Simulation summary

Q: What does PBEsol give for the Cu impurity on the (111) surface of Al (Fm-3m) (unreconstructed vicinal (332), close-packed B-type steps (triangular microfacet), terrace width 13.1 Å, one Cu per 8.5 Å of step length, Cu adatom at an hcp terrace site)?
A: The height above the unrelaxed terrace is 1.61 Å and the shortest Cu-Al distance is 2.37 Å.

Q: What does binary-encounter-Bethe (BEB) theory on G0W0 levels//ωB97X-D3(BJ) give for gaseous Mn(CO)4 (name: tetracarbonylmanganese) (remark: not checked against measurements; a ground state's spin is unsure)?
A: The total electron-impact ionization cross section at 50 eV is 14.6 Å², the total electron-impact ionization cross section at 70 eV is 16.3 Å², the total electron-impact ionization cross section at 100 eV is 16.8 Å², the total electron-impact ionization cross section at 200 eV is 14.6 Å², the total electron-impact ionization cross section at 500 eV is 9.29 Å² and the total electron-impact ionization cross section at 1000 eV is 5.84 Å².

Q: What does ωB97M-V/C-PCM//B3LYP-D4 with no outer waters give for the aqueous-phase reaction [Sn(C2H8NO)(OH)(H2O)3]²⁺ + C2H7NO → [Sn(C2H8NO)2(OH)2]²⁺ + 2 H2O (ligand, in any protonation state: ethanolamine) (remark: the same calculation in ωB97M-V/SMD missed its lab check)?
A: The log10 of the binding constant at 25 °C is 8.4.

Task: estimate the collision-limit rate theory on PBE0-D3(BJ)//ωB97X-D3(BJ) (ωB97X-V for some structures) result for the gas-phase ligand exchange via proton transfer MoCl5 + CH3C(O)OH → Mo(CH3C(O)O)Cl4 + HCl (remark: the same calculation in ωB97M-V missed its lab check on rates; no saddle was found, and the real rate may be far lower).
Answer: log10 of an upper bound on the rate constant in cm³ molecule⁻¹ s⁻¹ (100 °C, high-pressure limit) -9.6, log10 of an upper bound on the rate constant in cm³ molecule⁻¹ s⁻¹ (200 °C, high-pressure limit) -9.8, log10 of an upper bound on the rate constant in cm³ molecule⁻¹ s⁻¹ (300 °C, high-pressure limit) -9.9 and log10 of an upper bound on the rate constant in cm³ molecule⁻¹ s⁻¹ (400 °C, high-pressure limit) -10.1

Q: What does rev-vdW-DF2 give for AlH3(N(CH3)3) adsorbed on Al/Ni-terminated NiAl(110) precovered with 1.2 iPr-dad per nm² (1.64 nm² cell, iPr-dad: 1,4-diisopropyl-1,4-diazabutadiene)?
A: The shortest bond from adsorbate Al to surface Ni is 2.41 Å, the shortest bond from adsorbate Al to surface Al is 2.88 Å, the shortest bond from adsorbate H to surface Ni is 1.56 Å, the Al-N bond length within the adsorbate is 2.12 Å, the C-N bond length within the adsorbate is 1.49 Å and the longest Al-H bond length within the adsorbate is 1.85 Å.

Q: What does r2SCAN give for C on Si's site with added H near the interface of nitrided SiO2 on 4H-SiC(11-20) (2.3 Å from interface 1, 4H-SiC side) (remark: one site in one model; the passivant doesn't stay bonded at the defect; not checked against measurements)?
A: The binding energy (positive if bound) relative to interstitial H 6.8 Å into the 4H-SiC (Fermi level at the VBM of 4H-SiC) is 2.60 eV and the binding energy (positive if bound) relative to interstitial H 6.8 Å into the 4H-SiC (Fermi level at mid-gap of 4H-SiC) is 2.60 eV.

Task: estimate the ωB97M-V/SMD//B3LYP-D4 result for H3PO4 attack on cluster-modeled low-k organosilicate (Si(CH3)(OH)2-OSiH3) in water with Si-O bond rupture (with 4 extra explicit water molecules and 1 M etchant, via an associative route) (remark: this method missed its lab check).
Answer: electronic energy of the reactant complex relative to the separated reactants -48.2 kJ/mol, electronic energy of the first transition state relative to the separated reactants (Si-O forms) 0.0 kJ/mol, electronic energy of the intermediate relative to the separated reactants (adduct) -7.2 kJ/mol, electronic energy of the second transition state relative to the separated reactants (Si-O breaks and H transfer) 17.3 kJ/mol and electronic energy of the product complex relative to the separated reactants -38.3 kJ/mol

Task: estimate the G0W0@ωB97X-D3(BJ)//ωB97X-D3(BJ) result for gaseous Al(NH2)3 (name: triamidoaluminium).
Answer: binding energy of occupied level 1 (counted from the highest, with levels of like energy grouped) 9.5 eV

Q: What does LAK on r2SCAN geometries give for an O atom (bonded to 1 In and 2 Ga at 1.82 to 2.05 Å) in amorphous In-Ga-Zn-O (In:Ga:Zn = 1:2:1) (pristine, quenched model 7) (remark: such values missed their lab check; a learned potential made the glass)?
A: The quadrupole coupling C_Q of ¹⁷O is 3.49 MHz.

Task: estimate the r2SCAN ΔSCF on r2SCAN+rVV10 geometries result for a C atom (bonded to O and 2 C, and to N of the surface) of intact adsorbed hexafluoroacetylacetone (enol) on clean GaN(10-10) (adsorbed at a surface density of 1.01 × 10¹⁴ per cm²) (remark: not checked against measurements; at best metastable, as a reacted form is lower).
Answer: core-level C 1s binding-energy shift (relative to C bonded to O and 2 C in gaseous Hhfac, 1.23, 1.43 and 1.54 Å from its heavy neighbours) -1.63 eV, initial-state part of the C 1s shift (relative to C bonded to O and 2 C in gaseous Hhfac, 1.23, 1.43 and 1.54 Å from its heavy neighbours) 0.07 eV and final-state (screening) part of the C 1s shift (relative to C bonded to O and 2 C in gaseous Hhfac, 1.23, 1.43 and 1.54 Å from its heavy neighbours) -1.70 eV

Task: estimate the TASK on r2SCAN+rVV10 geometries result for S-substituted 2H-MoSe2 (P63/mmc, 1% of Se replaced, N_S = 3.2×10²⁰ cm⁻³) (layered bulk crystal, periodic neutral dopants, pristine r2SCAN+rVV10 cell, no SOC) (remark: not checked against measurements).
Answer: band velocity relative to the undoped band's (corrected for the array's band folding, conduction band, at the level that one electron per dopant would reach) 0.99, spectral weight kept by the unfolded band (conduction band, at the level that one electron per dopant would reach) 99 %, share of the band on S (conduction band, at the level that one electron per dopant would reach) 0.2 % and share of the band on the replaced atom before doping (conduction band, at the level that one electron per dopant would reach) 0.2 %

Task: estimate the transition-state theory with Eckart tunneling on ωB97M-V//ωB97X-D3(BJ) result for the homogeneous gas-phase abstraction Ru(C4H6)(C6H5C2H5) + NH2 → Ru(cyclo[C(CH2CH2)CHCHCHCHCH])(CH2CHCHCH2) + NH3 (PhEt: ethylbenzene) (remark: not checked against measurements).
Answer: log10 of the rate constant in cm³ molecule⁻¹ s⁻¹ (100 °C, high-pressure limit) -17.6, log10 of the rate constant in cm³ molecule⁻¹ s⁻¹ (200 °C, high-pressure limit) -17.0, log10 of the rate constant in cm³ molecule⁻¹ s⁻¹ (300 °C, high-pressure limit) -16.5 and log10 of the rate constant in cm³ molecule⁻¹ s⁻¹ (400 °C, high-pressure limit) -16.0

Q: What does r2SCAN with HSE06 band edges give for Fe in an interstitial position in polar orthorhombic ZrO2 (remark: a lower state may be missing; a further charge may be stable; the carriers may be the host's own; a charge may not be stable)?
A: The highest stable charge is 5 e.

Q: What does r2SCAN molecular dynamics give for the recoil ejection of F from the surface of fluorinated α-Al2O3(0001) with 15.3 bridging F per nm² (kick 25° from the outward normal at a random open azimuth to the outermost F, which has 2 F-Al bonds to the surface, 1.37 nm² cell at 0 K) (remark: not checked against measurements; from the kinematics of one elastic head-on hit from behind, so not a sputtering threshold)?
A: The minimum He ion energy to give the threshold recoil is 16.1 eV, the minimum Ne ion energy to give the threshold recoil is 9.28 eV, the minimum Ar ion energy to give the threshold recoil is 10.6 eV, the minimum Kr ion energy to give the threshold recoil is 15.4 eV, the minimum Xe ion energy to give the threshold recoil is 21.0 eV and the minimum electron energy to give the threshold recoil is 74.8 keV.

Task: estimate the HISS result for a complex of H in an interstitial position and Fe incorporated on the Ga sublattice in monoclinic Ga2O3 (Ga site, CN = 6 (O), d_avg = 2.00 Å, M = 4 μB (q = +2), 5 μB (q = +1)) (remark: the pair isn't bound at some charges; the host also self-traps holes; such barriers missed their lab check, and real ones can be far lower).
Answer: classical capture barrier from the configuration-coordinate curves (hole capture at charge +1) 0.10 eV and Marcus capture barrier (hole capture at charge +1) 0.12 eV

Task: estimate the r2SCAN on HSE06 geometries result for a complex of H in an interstitial position and an O monovacancy in A-La2O3 (charge -3, spin 1, on the O site with 4 La at a mean 2.39 Å, about C3v symmetry, nucleus: La with 6 O at 2.41 to 2.87 Å, 3.71 Å from the atom with the most spin) (remark: not fully relaxed).
Answer: net spin on the atom (in its Voronoi cell) 0.112 electrons